Simulation summary

Cu2ZnSnS4 (I-4)
functional: r²SCAN
mean phonon frequency (Cu): 113 cm-1
mean phonon frequency (Zn): 145 cm-1
mean phonon frequency (Sn): 141 cm-1
mean phonon frequency (S): 267 cm-1